First-principles data

Crystal; Symmetry; System; Functional; Remark; Result
EtCp-covered Rh(211); -; surface cell area 1.78 nm²; rev-vdW-DF2; a forced packing, past saturation; "work function Φ at 3.9 nm⁻² 3.81 eV; mean atoms-in-molecules (Bader) net charge per adsorbate at 3.9 per square nanometre -0.27 e"
pseudomorphic Ta on monolayer WS2; -; 2 monolayers; r2SCAN+rVV10; -; "work function 4.60 eV; shortest interfacial bond length to substrate S 2.50 Å; QTAIM (Bader) charge per atom of the first layer 0.60 e; top-layer spin magnetic moment per atom (Hirshfeld, absolute value) 0.43 Bohr magnetons; d-band center (ε_d) of the topmost layer relative to E_F 1.12 eV"
CH₃C/Pt(111); -; surface cell area 1.29 nm²; rev-vdW-DF2; -; "work function Φ at 9.3 nm⁻² 3.21 eV; mean atoms-in-molecules (Bader) net charge per adsorbate at 9.3 per square nanometre -0.17 e; work function Φ at 10.1 nm⁻² 3.09 eV; mean atoms-in-molecules (Bader) net charge per adsorbate at 10.1 per square nanometre -0.17 e; work function Φ at 10.9 nm⁻² 2.99 eV; mean atoms-in-molecules (Bader) net charge per adsorbate at 10.9 per square nanometre -0.18 e"
nickel silicide NiSi; #62; free-standing 1.84 nm thick (010) film, 11 monolayers; r2SCAN meta-GGA; this method missed its lab check on elements' work functions; work function 4.86 eV
Cu; #225; free-standing 0.76 nm thick (110) film, slab of 6 atomic layers, ordered F adlayer (5.5 atoms/nm²) on the top surface; r2SCAN meta-GGA; this method missed its lab check on elements' work functions; electron work function W, mean of the top and bottom sides 5.24 eV
intermetallic CoAl; #221; free-standing 0.64 nm diameter [111] nanowire, 14-atom Al₇Co₇ repeat unit; r2SCAN on rescaled PBEsol geometries; this method missed its lab check on elements' work functions; work function 4.35 eV
adlayer of Cp on Ru(101̄5); -; surface cell area 1.69 nm²; rev-vdW-DF2; a forced packing, past saturation; "work function Φ at 4.7 nm⁻² 4.30 eV; mean atoms-in-molecules (Bader) net charge per adsorbate at 4.7 per square nanometre -0.45 e"
NO/Mo(111); -; surface cell area 1.2 nm²; rev-vdW-DF2; -; "work function Φ at 0.8 nm⁻² 4.46 eV; mean atoms-in-molecules (Bader) net charge per adsorbate at 0.8 per square nanometre -1.40 e; work function Φ at 3.3 nm⁻² 4.88 eV; mean atoms-in-molecules (Bader) net charge per adsorbate at 3.3 per square nanometre -1.38 e; work function Φ at 7.5 nm⁻² 5.56 eV; mean atoms-in-molecules (Bader) net charge per adsorbate at 7.5 per square nanometre -1.26 e"